{"compound": "amorphous Ga-Zn-O with Ga:Zn = 5:1", "system": "O atom (bonded to 2 Ga and 1 Zn at 1.83 to 1.97 Å), defect-free quenched configuration #2", "method": "r2SCAN with semicore states", "remark": "such values missed their lab check; a learned potential made the glass", "C_Q(¹⁷O) [MHz]": 5.47}
{"compound": "Se substitutional at the Hf site of freestanding single-layer 1T-HfSe2", "method": "HSE06", "remark": "depends on the cell's size; not checked against measurements", "formation energy when neutral (from solid Se and hcp Hf) [eV]": 5.59, "ΔEf, neutral charge state, Hf-rich conditions [eV]": 7.91, "ΔEf, neutral charge state, Se-rich conditions [eV]": 0.94}
{"compound": "hydroxylated (0001)-oriented wurtzite ZnO surface with 5.6 × 10¹⁴ bridging OH/cm²", "system": "band of the umbrella of CH3 bonded to Si (3 modes per cell) at the reacting site after the step O-H* + SiMe3(NMe2) → O-SiMe3* + HNMe2, simulation cell of 1.1 nm²", "method": "rev-vdW-DF2", "remark": "not checked against measurements; the slab has an unscreened polarization field; the product may have lower forms", "IR intensity per cell with the field normal to the surface [km/mol]": 17}
{"compound": "m-HfO2(001) between two Ti3AlC(001) contacts", "system": "Al atom (bonded to 7 Ti at 2.80 to 3.05 Å and 1 Hf at 3.36 Å; in the electrode's outer plane) in a stack", "method": "LAK ΔSCF on r2SCAN geometries", "remark": "atoms' shifts narrowly missed their lab check; one small model of the interface; the stack's own moments are left out; the frozen core made Al's shifts 12% off in test molecules", "EB(Al 2p) − mean EB(Al 2p, electrode interior) [eV]": 0.13}